Computed values

When an O atom (bonded to 3 In and 1 Ga at 1.88 to 2.32 Å) in amorphous mixed oxide of indium, gallium and zinc in the atomic proportions 4:1:1 (non-defective cell, melt-quench realization 7) is calculated with LAK on r2SCAN geometries (remark: such values missed their lab check; a learned potential made the glass), the ¹⁷O quadrupolar coupling constant C_Q is -3.08 MHz.

When a Ga atom (bonded to 5 O at 1.88 to 1.95 Å) in amorphous indium-gallium oxide (1:5 In:Ga) (non-defective cell, melt-quench realization 4) is calculated with LAK on r2SCAN geometries (remark: such values missed their lab check; a learned potential made the glass), the ⁷¹Ga C_Q is -7.9 MHz.

We ran HSE06 ΔSCF on r2SCAN geometries on a Ga atom (with a share of the trapped electrons; neighbours O at 1.91, 1.93 and 1.98 Å; nearest metal Ga at 2.45 Å; 2.26 Å from the defect) at an O vacancy holding one H (charge -1; as H on metal; the missing O was bonded to 2 In and 2 Ga; nearest metals Ga at 2.3 Å, In at 2.3 Å, Ga at 2.5 Å, In at 2.7 Å and Ga at 2.8 Å) in amorphous indium-gallium oxide (1:1 In:Ga) (remark: not checked against measurements; a learned potential made the glass; it may ionize in a larger cell; metals trap two of the electrons, and in HSE06 such forms are almost never as stable as charge +1; without the cell's charged background, about 0.2 eV higher per unit of positive charge) and found that its Ga 2p core-level binding energy shift relative to the Ga average in the defect-free film is -1.11 eV.

We ran r2SCAN+rVV10 on HfO2 (polar orthorhombic, No. 29) doped with Ba and Nb on 6.25% and 12.5% of the cation sites respectively (σ = 0, single SQS configuration, Hf26Nb4Ba2O64) and found that its effective coordination number of niobium is 6.4, its average bond distance of Nb to its bonded neighbors is 2.040 angstrom, its effective coordination number of hafnium is 6.6, its average bond distance of Hf to its bonded neighbors is 2.132 angstrom, its effective coordination number of barium is 6.8 and its average bond distance of Ba to its bonded neighbors is 2.506 angstrom.

We ran optB86b-vdW on r2SCAN geometries on vacancy-assisted Sc migration in W (Pm-3n) (on the W sublattice, in a pair with one W vacancy) (remark: not checked against measurements) and found that its migration energy along [010] is 3.42 eV, its upper-bound activation energy for migration in three dimensions is 3.48 eV, its E_saddle,max (solute hops) − E_min (solute–vacancy pair) is 3.42 eV and its solute–vacancy binding enthalpy at 0 K (positive when the pair is bound) is 0.65 eV.

We ran r2SCAN+rVV10 on Ir on In's site in In3AlAs4 (P-43m) (an ordered alloy) (remark: this charge state isn't settled) and found that its shortest Ir–As bond length, q = 0 is 2.42 angstrom, its off-center displacement of Ir (charge state 0) is 0.01 angstrom, its shortest Ir–As bond length, q = -1 is 2.41 angstrom and its off-center displacement of Ir (charge state -1) is 0.22 angstrom.

We ran rev-vdW-DF2 on the reaction NiCp2* → Ni(Cp)* + (Cp)* on Ni/Si-terminated NiSi(111) precovered with 5.2 CH3 per nm² (A = 1.54 nm²) (remark: a lower path, on which other bonds change too, may exist; DFT didn't follow the whole path; the saddle is mainly another motion than the bond's breaking) and found that its Ni–C distance in the transition state, breaking bond is 2.21 angstrom, its absolute value of the transition-state imaginary frequency, frozen slab is 84 1/cm, its net Bader charge of the adsorbate at the transition state is -1.17 e and its zero-point energy correction to the forward activation energy is -0.10 eV.

When the Si_Hf–Cu_i pair in monoclinic HfO2 (P21/c) (charge 0, spin 1/2, about C1 symmetry, nucleus: Cu with 5 O at 2.02 to 2.23 Å, 1 Si at 2.16 Å and 2 Hf at 2.71 to 2.81 Å, part of the defect and with the most spin) is calculated with PBEsol on HSE06 geometries, the spin density integrated over the atom's Voronoi cell is 0.337 electrons.